Simulation summary

MoS$_2$Se$_2$Ta [P3m1, trigonal], biaxial ε$_∥$ = +3%, (0001) plane / optB88-vdW (remark: doubtful: the average over energy may be far from the value at the Fermi level itself, and can even change the other way) / density of states N(E) averaged over approximately E$_F$ ± 0.4 eV 0.382 states/eV per atom